Calculated properties

Ru(0001), with a quarter layer of O in hcp hollows (2×2), band of the C-C stretch of CH bonded to two C and Pt (mixed with the bend of CH bonded to two C and Pt; C-C stretch of CH3 bonded to C; the highest in wavenumber of 3 such; one mode per cell) at the reacting site after the step Pt(MeCp)Me3 → Pt(MeCp)Me2* + Me*, slab model with a cell area of 1.0 nm² by rev-vdW-DF2 (remark: such values missed their lab check in r2SCAN+rVV10; the product may have lower forms) → band position (harmonic approximation) 1470 cm⁻¹
adsorbed Al(CH3)3 on CoAl(110) (mixed Al/Co termination, Cl precoverage 6.6 nm⁻²), periodic surface cell of 0.91 square nanometres by r2SCAN+rVV10//rev-vdW-DF2 (remark: the same calculation in rev-vdW-DF2 missed its lab check on clean surfaces; an adsorbed state may be short-lived; it may split as it lands; the slab's lower magnetic state isn't used; it binds differently on the clean surface) → change in adsorption energy relative to the clean surface (positive = weaker binding) 1.18 eV
HfO2 in Pca21, Sr on Hf's site next to Ta on Hf's site, charge -2, spin 1/2, about C1 symmetry, nucleus: Hf with 7 O at 2.04 to 2.26 Å, 3.46 Å from the atom with the most spin by r2SCAN on HSE06 geometries (remark: the electron may be partly the host's own) → Voronoi atomic spin population ρ 0.007 electrons
bixbyite In2O3 in Ia-3, Hf on In's site next to N on O's site, charge 0, on the In site with 6 O at 2.13 to 2.23 Å, atom: Hf with 1 N at 2.07 Å and 5 O at 2.07 to 2.21 Å, part of the defect by r2SCAN → Hf Bader charge q (ground state) 2.56 e
Rh(111) surface carrying 8.0 adsorbed bromine atoms per nm², with no termination before adsorption, in-plane supercell area: 0.75 nm2 by r2SCAN+rVV10 (remark: r2SCAN+rVV10's magnetism here may be an artefact) → mean net atomic charge (Bader) before modification, surface Rh that gains 1 added Br neighbours -0.05 e, mean net atomic charge (Bader) after modification, surface Rh with 1 added Br neighbors 0.11 e, average backbond length to Rh before the modification for surface Rh bound to 1 of the added Br (intact backbonds only) 2.668 Å, final mean length of surviving Rh–Rh back bonds at surface Rh coordinated by 1 added Br 2.668 Å
amorphous In-Zn oxide (In:Zn = 1:5), O atom (bonded to 4 Zn at 1.96 to 2.08 Å) (the higher in coupling of 2 such), defect-free, quenched sample 5 by HSE06 on r2SCAN geometries (remark: such values missed their lab check; a learned potential made the glass) → electric quadrupole coupling constant C_Q of the O-17 nucleus -2.23 MHz
amorphous InZnO_x (In/Zn = 1/2), Zn atom (bonded to 4 O at 1.92 to 2.11 Å), defect-free quenched configuration #5 by r2SCAN (remark: such values missed their lab check; a learned potential made the glass) → ⁶⁷Zn NMR quadrupolar coupling parameter C_Q 24.6 MHz, EFG asymmetry parameter η 0.59
amorphous In-Ga-Zn oxide (In:Ga:Zn = 4:1:1), Ga atom (bonded to 5 O; 3.77 Å from the defect) at an O vacancy with one H 3.7 Å away (charge -1; as H on metal; the missing O was bonded to 4 In; the metals nearest to the vacant site are Ga at 1.7 Å, In at 1.7 Å, In at 1.8 Å, In at 3.2 Å and Zn at 3.6 Å) by HSE06 on r2SCAN geometries (remark: such values missed their lab check; a learned potential made the glass; it may ionize in a larger cell; metals trap two of the electrons, and in HSE06 such forms are almost never as stable as charge +1) → ⁷¹Ga quadrupolar coupling constant C_Q -15.6 MHz
aqueous cleavage of the Ge-Ge bond of Ge(OGeH3)(GeH3)2-GeH3 (a cluster model of germanium under its native oxide) by F⁻, 3 additional explicit water molecules, 1 M etchant, direct pathway without adduct formation by PBE0-D3(BJ)/SMD//B3LYP-D4 (remark: this method missed its lab check; no saddle was found, so a constrained structure stands in for it) → free energy of TS1 (forming Ge-F, breaking Ge-Ge) relative to isolated reactants at 25 °C 126.4 kJ mol⁻¹
a-In–Ga–Zn–O with cation ratio In:Ga:Zn = 1:4:1, In atom (neighbours O at 2.06, 2.12 and 2.28 Å; nearest metal Ga at 2.80 Å; 1.72 Å from the defect) at an O vacancy with one H 3.0 Å away (charge 0; as a hydroxyl; the missing O was bonded to 1 In and 2 Ga; the metals nearest to the vacant site are Ga at 1.4 Å, In at 1.7 Å, Ga at 1.7 Å, Ga at 3.3 Å and Ga at 3.4 Å) by HSE06 on r2SCAN geometries (remark: a learned potential made the glass; it may ionize in a larger cell) → Ns↑ − Ns↓ in the atom's PAW sphere 0.138 electrons, α minus β p-electron population in the atom's PAW sphere 0.038 electrons, l = 2 spin population in the atom's PAW augmentation sphere 0.001 electrons
wurtzite aluminum nitride, Ag_Al defect, charge -1, spin 1/2, about C3v symmetry, nucleus: Ag with 4 N at 2.14 to 2.18 Å, part of the defect, 2.14 Å from the atom with the most spin by PBEsol on HSE06 geometries (remark: transition-metal guests' couplings missed their lab check; the orbital term is left out, and may be large) → Fermi contact term a for ¹⁰⁷Ag 31.7 MHz, (A∥ − A_iso)/2 for ¹⁰⁷Ag -24.9 MHz
6-coordinate surface site on α-AlF3(01-12), reaction Al(NMe2)* + 2 F* → Al vacancy + AlF2(NMe2)(g) at a top Al atom (originally bonded to 6 F), in-plane supercell area: 1.92 nm2 by r2SCAN+rVV10 (remark: not checked against measurements) → etch product desorption energy 5.54 eV
H-terminated Si(100)-(2×1) (one H per dimer atom), C atom (in C8H18N2Ni; bonded to 3 H and C; C-C 1.52 Å; one of 4 alike) of the adsorbed product of the step Si-H* + Ni(iPr-amd)2 → Si-Ni(iPr-amd)* + HiPr-amd (iPr-amd = N,N'-diisopropylacetamidinato), 0.85 nm⁻² coverage by r2SCAN on r2SCAN+rVV10 geometries (remark: the product may have lower forms) → ground-state QTAIM charge of C 0.21 e, Bader charge of C with the core hole (hole charge included) -1.11 e, Bader electron gain ΔN of the adsorbate in response to core ionization (overestimates the transferred charge) 0.20, spread of the C 1s initial-state shifts across like atoms (highest minus lowest) 0.28 eV
cubic Y2O3 in Ia-3, Hf on Y's site next to a vacancy of O, charge -1, on the Y site with 6 O at 2.25 to 2.33 Å, atom: Y with 5 O at 2.26 to 2.33 Å, 2.3 Å from the defect by r2SCAN (remark: the vacancy's electrons may be shared out unevenly) → Y Bader charge q (ground state) 1.61 e, Δq_Bader(Y) relative to the pristine bulk -0.60 e
α-cristobalite SiO2(101) slab with 4.9 single Si–OH groups per square nanometer of surface, reaction O-TaCl4* + H2 → O-TaHCl3* + HCl (co-reactant's ligand exchange; following O-H* + TaCl5 → O-TaCl4* + HCl; the grafted Ta is bonded to one O and one OH of the surface), computational cell spanning 1.63 nm^2 by r2SCAN+rVV10 → TS bond length of the new H-Cl bond 1.37 Å, TS bond length of the new Ta-H bond 1.81 Å, H-H distance at the transition state (a bond that the reaction breaks) 1.28 Å, saddle-point distance R(Ta···Cl) of the bond broken in the reaction 2.99 Å
N_O near the a-SiO2/a-InGaZnO4 interface, layer: amorphous InGaZnO4, distance from interface 1: 0.8 Å, bonded atoms: 1 Ga + 1 In + 1 Si by HSE06 (remark: one site in one model) → M_tot (spin) for charge state 0 1 Bohr magnetons, shortest bond length of the N atom, to Si, charge state 0 1.781 Å, Q(N) from IAO analysis, charge state 0 -0.68 e, highest Hirshfeld atomic spin density, on N, q = 0 0.79 Bohr magnetons